Calculated properties

Calculations on CuO (space group P42/m) (temperature: 300) with Boltzmann equation in r2SCAN+U (remark: without scattering by spins) yield a r2SCAN+U direction-averaged lattice thermal conductivity κ_L at room temperature of 24.5 W/mK, a κ_lat along the lowest-conductivity axis (T = 300 K, BTE, r²SCAN+U) of 23.38 W/mK and a ratio of maximum to minimum directional lattice thermal conductivity at room temperature from the Boltzmann transport equation with r2SCAN+U of 1.07. Measurements on CuO (C2/c) find a thermal conductivity of 17.7 W/(m K) (ceramic, 310.9 K).
Calculations on Ca2Tm2Cu5O10 (calcium thulium copper oxide) (space group P2_1/c) (temperature: 300) with Boltzmann equation in r2SCAN+U (remark: without scattering by spins) yield a r2SCAN+U direction-averaged lattice thermal conductivity κ_L at room temperature of 4.33 W/mK, a κ_lat along the lowest-conductivity axis (T = 300 K, BTE, r²SCAN+U) of 3.65 W/mK and a ratio of maximum to minimum directional lattice thermal conductivity at room temperature from the Boltzmann transport equation with r2SCAN+U of 1.39.